DFT results

Q: What does r2SCAN+rVV10 give for the reaction Mo(CO)6 → Mo(CO)5* + CO* at a full inhibitor layer of acetylacetone (enol) (bound by Hacac → C5H7O2* + ½ H2; 3.4 per nm²) on bare TiN(100) (1.78 nm² cell)?
A: The Bader partial charge on the reacting Ti atom in the transition-state structure is 1.89 e, the Bader partial charge on the reacting Mo atom in the transition-state structure is 1.37 e and the Bader partial charge on the reacting C atom in the transition-state structure is 1.15 e.

Task: estimate the r2SCAN+rVV10 result for the reaction HfCp(OMe)3 → Hf(OMe)3* + C5H5* (HfCp(OMe)3 = (cyclopentadienyl)trimethoxohafnium) on bare C54 TiSi2(001) surface (lateral cell area: 1.57 nm²) (remark: the saddle may be that of another motion; the slab has a lower form).
Answer: Bader partial charge on the reacting Ti atom in the transition-state structure 1.37 e, Bader partial charge on the reacting Si atom in the transition-state structure -0.86 e and Bader partial charge on the reacting Hf atom in the transition-state structure 2.13 e